Formula  Symmetry  System  Theory  Remark  Result
tetragonal Pt5TlAs  P4/mmm  after r2SCAN structural relaxation  r2SCAN+SOC + Boltzmann transport with a constant mean free path  the same calculation in r2SCAN missed its lab check; a component's sign depends on the scattering that is assumed  ordinary weak-field Hall coefficient at 295 K (negative if electron-like) (field along a) -4.52 ×10⁻¹⁰ m³/C; ordinary weak-field Hall coefficient at 295 K (negative if electron-like) (field along c) 11.8 ×10⁻¹⁰ m³/C; ordinary weak-field Hall coefficient at 295 K (negative if electron-like) (averaged over directions) 0.912 ×10⁻¹⁰ m³/C
SiBr2N(CH3)2_ads → SiBrN(CH3)2_ads + Br_ads on silicon-terminated TaSi2(10-12)  -  -  harmonic transition-state theory on optB88-vdW//rev-vdW-DF2  the same calculation in rev-vdW-DF2 missed its lab check on barriers  log10 of the forward rate constant in s⁻¹ (200 °C) 8.8; log10 of the forward rate constant in s⁻¹ (300 °C) 9.5; log10 of the forward rate constant in s⁻¹ (400 °C) 10.0; log10 of the backward rate constant in s⁻¹ (300 °C, per site at unit coverages) 6.7